DFT results

Cu(111) with a 1 ML pseudomorphic Co cap was studied in PBEsol (remark: the added element's arrangement is assumed), where its vacuum work function equals 5.30 eV.